{"formula": "hydroxylated wurtzite ZnO(0001) with a bridging OH density of 5.6 × 10¹⁴ cm⁻²", "case": "surface O atom (bonded to Zn, and to Si of the adsorbate; accepting an H bond from O; 0.6 Å above the adsorbate-free surface's top heavy atom) beside reacted SiHCl3 (split into Cl2HSi (on O) and Cl (on Zn)), coverage 0.92 × 10¹⁴ cm⁻²", "xc": "r2SCAN ΔSCF on r2SCAN+rVV10 geometries", "remark": "its lab check passed, but had no case like this; the slab has an unscreened polarization field; other products may be lower", "core-hole screening contribution to the O 1s BE shift relative to the substrate signal [eV]": 0.93}